Computed values

Compound; Space group; Case; Theory; Remark; Result
F₆K₂LaNa; P4/mbm; -; BLYP+D3; -; energy relative to the I4/m order 50.62 meV/atom
Hf₃Pb₃Pd₂; P6̄2m; -; r2SCAN; -; "density 13.41 g/cm³; mean distance to the nearest neighbour 2.918 Å; lattice constant a 7.809 Å; lattice constant c 3.212 Å; mean distance from the Pb site to its 12 nearest neighbours 3.179 Å"
AuMn₂Ni₂; P4/mbm; with the lattice vectors of Ti₂Ni₂Au; PBEsol; -; net magnetic moment 1.7 μB/atom
LaCoNb2O7Br; P4/mmm; -0.75% biaxial strain in the (001) plane; HSEsol; -; net magnetic moment 0.2 μB/atom
L12 GaPt₃; -; shear strain of +4.5% between the [110] and [001] directions; mBEEF; -; theoretical band gap 0.0 eV
Mn₂P₂Ti; I4/mmm; -; PBEsol; -; formation energy -0.8 eV/atom
Ga₂IrLa; Cmcm; -; PET-MAD-S 1.6 (machine-learned potential); -; volume 21 Å³/atom
pyrite platinum diphosphide; -; -; PBEsol; -; "hole mass (harmonic mean over directions) 0.222 m_e; shear modulus (Hill average) 124.9 GPa; Young's modulus (Hill average) 309.4 GPa; elastic constant C11 430.6 GPa; elastic constant C12 79.90 GPa"
AgAl₂AsSe₂; I4̄m2; -; MS0; -; volume 24 Å³/atom
Fe₂Ni₃Pd₅; C2/m; -; MVS; -; net magnetic moment 1.0 μB/atom
AsIn₄P₃Sr₄; Pm; -; r2SCAN; -; density of states within about 0.4 eV of the Fermi level 0.171 states/eV per atom
Al₅Ga₃N₇Sb; P3m1; -; PBEsol; -; density of states within about 0.4 eV of the Fermi level 0.083 states/eV per atom
Zr3Pd4Sb2As2; I-42m; on the lattice of Zr3Ni4Sb2As2; PBEsol; -; theoretical band gap 0.0 eV
CdPbTe₂; P4̄m2; -; MACE-MPA-0 (machine-learned potential); -; volume 43 Å³/atom
Lu4CuIn3; P4/mmm; +0.8% biaxial strain in the (001) plane; r2SCAN; -; volume 24 Å³/atom
AgCoLa₂; P2₁/m; ε_[010] = -0.75%, uniaxial; PET-OMat-S (machine-learned potential); doubtful: it relaxed to a cell whose proportions differ from the given one's by over 8%; "energy relative to the unstrained cell 0.093 meV/atom; uniaxial stress, positive in tension -0.121 GPa"